r²SCAN on HSE06 geometries predicts that Ga on Si's site next to interstitial Fe in diamond cubic Si [Fd-3m] (charge 0, spin 3/2, about C3v symmetry, nucleus: Si with 4 Si at 2.35 to 2.36 Å, 4.58 Å from the atom with the most spin, mean of 3 alike) (remark: the isotropic part lacks core polarization) has a ²⁹Si Fermi contact term of -3.12 MHz and an axial component b of the ²⁹Si hyperfine tensor (A∥ = a + 2b) of -0.41 MHz.